With r²SCAN, we obtain for TiScSi in P4/nmm, tetragonal a resistivity from phonons at 300 K (in the basal plane) of 35.14 μΩ cm, a resistivity from phonons at 300 K (along c) of 85.34 μΩ cm, an electron-phonon coupling constant λ of 0.279 and an electrons' mean free path at 300 K of 4.822 nm.